O vacancy with added H and NH2 near the interface of SiO2 on Si(001) (model 2), at a depth of 0.8 Å in the Si from interface 1
functional: HSE06
remark: one site in one model; a lower structure may be missing; not checked against measurements
binding energy (positive if bound) relative to a free H atom and a free NH2 radical (charge 0 before and after): 4.45 eV
binding energy (positive if bound) relative to a free H atom and a free NH2 radical (Fermi level at the VBM of Si): 4.90 eV
binding energy (positive if bound) relative to a free H atom and a free NH2 radical (Fermi level at mid-gap of Si): 4.45 eV
binding energy (positive if bound) relative to a free H atom and a free NH2 radical (Fermi level at the CBM of Si): 4.45 eV